Within DFT (LDA), W2Al (space group I4/mcm) is found to have an atomic volume of 14.8 A^3/atom.
Within MGGAC, Al$_{2}$GaN$_{2}$Sb (space group Cm, no. 8) is found to have a DOS near E$_{F}$ (about ±0.2 eV) of 0.134 states/eV per atom.
TaNbZn intermetallic (space group P4/nmm, no. 129) was studied in PET-MAD-S 1.6 (machine-learned potential) (remark: doubtful: the cell is unstable against strain in DFT), where its compression modulus equals 126 GPa.
Ti$_{6}$Mn$_{4}$CoPd intermetallic (space group I4/mmm, no. 139) was studied in DFT-r2SCAN, where its lowest optical phonon frequency at Γ (imaginary shown as negative) equals 93.14 cm-1.
the hafnium germanide Hf$_{2}$Ge (space group I4/mcm, no. 140) (+1.5% shear strain between [001] and [110]) was studied in PET-OMAD-S (machine-learned potential), where its strain energy equals 1.078 meV/atom and its shear stress equals 1.233 GPa.
FRuTe (space group P3m1, no. 156) was studied in rVV10, where its lowest optical phonon frequency at Γ (imaginary shown as negative) equals 129.9 cm-1.
ordered InP$_{0.25}$As$_{0.75}$ (space group Pmm2, no. 25) was studied in DFT-PBEsol, where its atomic volume equals 27.5 A^3/atom.
the sodium molybdenum chloride NaMoCl$_{6}$ (space group R-3, no. 148) (+1% uniaxial strain along [0001]) was studied in DFT-r2SCAN, where its length of lattice vector a equals 6.328 Å, its lattice parameter c equals 17.70 Å, its ρ equals 2.691 g/cm3, its average nearest-neighbour interatomic distance equals 2.398 Å, its minimum distance from Cl to its nearest neighbors equals 2.337 Å and its first-shell Cl bond distance (max.) equals 2.337 Å.
Si2MoVN4 (space group P3m1) was studied in TM, where its formation energy from the elements equals -0.59 eV/atom.
Within rVV10, the zinc nickel aluminum phosphide ZnNi$_{4}$AlP (space group P4/mmm, no. 123) is found to have a DOS near E$_{F}$ (about ±0.2 eV) of 0.711 states/eV per atom.
Al$_{2}$As$_{3}$In$_{5}$P$_{4}$ (space group R3m, no. 160) (+1.6% biaxial strain in the (0001) plane) was studied in DFT-HSE06, where its length of lattice vector a equals 4.213 Å, its lattice parameter c equals 70.63 Å, its ρ equals 4.482 g/cm3, its average nearest-neighbour interatomic distance equals 2.518 Å, its minimum distance from As to its nearest neighbors equals 2.450 Å and its first-shell As bond distance (max.) equals 2.648 Å.
Within DFT-r2SCAN, SnS2 (space group Pna21) is found to have an atomic volume of 28.5 A^3/atom.
Within r2SCAN+D3(BJ), GeSSe (space group Cmmm, no. 65) is found to have a frequency of the highest optical mode at Γ in the computed cell of 431.5 cm-1.
the yttrium aluminum oxide YAlO$_{3}$ (space group R-3, no. 148) was studied in PET-OMat-S (machine-learned potential), where its Hill shear modulus equals 93.49 GPa, its VRH Young's modulus equals 236.9 GPa, its C$_{11}$ equals 309.0 GPa, its C$_{12}$ equals 145.1 GPa, its C$_{13}$ equals 82.89 GPa and its C$_{33}$ equals 293.8 GPa.
Within DFT-r2SCAN, Sc3Cu2Zn (space group P4/mmm) (+1% uniaxial strain along [110]) (remark: without LO-TO splitting) is found to have a highest phonon wavenumber at q = 0 (without LO–TO splitting) of 241 cm-1.
the lithium silver gallium telluride LiAgGa$_{2}$Te$_{4}$ (space group I-4, no. 82) was studied in DFT-HSE06, where its calculated VBM–CBM gap equals 1.91 eV.
H$_{2}$HfSSe (space group C2/m, no. 12) was studied in SevenNet-0+D3(BJ) (machine-learned potential), where its atomic volume equals 16.8 A^3/atom.
Within DFT-PBEsol, the yttrium scandium gold germanide YScAu$_{2}$Ge$_{2}$ (space group P3m1, no. 156) (remark: doubtful: the average over energy may be far from the value at the Fermi level itself, and can even change the other way) is found to have a DOS near E$_{F}$ (about ±0.2 eV) of 0.290 states/eV per atom.
Within DFT-PBEsol, AlH$_{3}$K$_{3}$Sb$_{3}$Sc$_{2}$ (space group R3, no. 146) (remark: doubtful) is found to have a directionally averaged hole effective mass (harmonic mean) of 4.652 m0.
Within DFT-r2SCAN, BrI$_{2}$InSn (space group Cm, no. 8) is found to have a relative permittivity ε$_{r}$ (electronic contribution, averaged over directions) of 6.258 and a direction-averaged n(0) of 2.502.
Within mBEEF, LaNiGa$_{3}$ intermetallic (space group I4mm, no. 107) is found to have an atomic volume of 18.5 A^3/atom.
Within DFT-HSE06, AgCu$_{2}$PS$_{4}$ (space group I-42m, no. 121) is found to have a length of lattice vector a of 5.548 Å, a lattice parameter c of 9.785 Å, a ρ of 4.346 g/cm3 and an average nearest-neighbour interatomic distance of 2.194 Å.
Within rVV10, Br$_{4}$OTlW (space group C2/m, no. 12) (-0.8% biaxial strain in the (100) plane) is found to have an atomic volume of 26.3 A^3/atom.
Y4PAsBi2 (space group P2/m) (on the lattice of Sc4PAsBi2) was studied in rev-vdW-DF2, where its DOS near E$_{F}$ (about ±0.2 eV) equals 0.221 states/eV per atom.